Q: What does r2SCAN give for orthorhombic WO2?
A: The compression modulus is 243 GPa.

Q: What does PBEsol give for Cu5CdSn2Te4Se4 (P-42m)?
A: The compression modulus is 60 GPa.